CuO$_{4}$Pd$_{3}$ in No. 53 was studied in r2SCAN+U, where its density equals 7.70 g/cc and its decomposition energy (negative if stable) equals 2 meV per atom.
Within r2SCAN+U, Mn$_{4}$O$_{15}$Sr$_{7}$ in No. 139 is found to have a density of 5.50 g/cc and a decomposition energy (negative if stable) of 10 meV per atom.
Within DFT (r2SCAN), Hf$_{5}$N$_{4}$ in No. 87 is found to have a density of 13.64 g/cc, a decomposition energy (negative if stable) of 42 meV per atom, an E$_{coh}$ per atom of 7.43 eV atom⁻¹ and a N(E$_{F}$) of 0.41 per eV per atom.
L12 Fe$_{3}$Ge was studied in DFT (r2SCAN), where its density equals 8.13 g/cc, its decomposition energy (negative if stable) equals -18 meV per atom, its E$_{coh}$ per atom equals 4.54 eV atom⁻¹ and its N(E$_{F}$) equals 0.35 per eV per atom.